Computed values

Compound, Symmetry, Method, Result
C14H20N6NiS4, P-1, r²SCAN+rVV10, B/G ratio 2.98; longitudinal sound velocity vL 3.46 km/s; sound velocity vT (shear mode) 1.67 km/s; mean sound speed 1.87 km/s; Debye temperature θD 250 K; theoretical minimum κL 0.76 W m⁻¹ K⁻¹
C10H10N2NaO4ReS2, P-1, r²SCAN+rVV10, 5d-projected electron count per Re site in the occupied bands 5.0; normalized first moment of the occupied Re 5d projected density of states about the VBM -3.49 eV; 2p-projected electron count per C site in the occupied bands 2.6; normalized first moment of the occupied C 2p projected density of states about the VBM -5.37 eV; 2p-projected electron count per O site in the occupied bands 4.8; normalized first moment of the occupied O 2p projected density of states about the VBM -4.30 eV